First-principles data

| crystal | space group | system | method | volume that one added Cl atom takes up [Å³] | change of the cell's net moment with one Cl atom added [μB] |
|---|---|---|---|---|---|
| La<sub>2</sub>O<sub>4</sub>Zn | Pnma | Cl interstitial | r²SCAN | 12.6 | 1 |